With r²SCAN, we obtain for LiAuC2 (space group P-6m2) a volume per atom of 16.1 Å^3/atom.